DFT results

gaseous Fe(CO)3(PF3), name: tricarbonyl(trifluorophosphine)iron by ωB97X-D3(BJ) (remark: a ground state's spin is unsure) => shortest center-to-ligand Fe-C distance 1.836 Å, longest center-to-ligand Fe–C distance 1.865 Å, Fe–P interatomic distance 2.122 Å, smallest ∠(C–Fe–C) 100 deg, widest angle at iron between two Fe–C bonds 151 deg, minimum bond angle θ(C–Fe–P) 96 deg
gaseous Fe(chd)(CO)3, name: tricarbonyl(1,3-cyclohexadiene)iron by ωB97X-D3(BJ) => shortest center-to-ligand Fe-C distance 1.776 Å, longest center-to-ligand Fe–C distance 2.074 Å, smallest ∠(C–Fe–C) 94 deg, widest angle at iron between two Fe–C bonds 101 deg, smallest C-Fe-chd angle 116 degrees, largest C-Fe-chd angle 121 degrees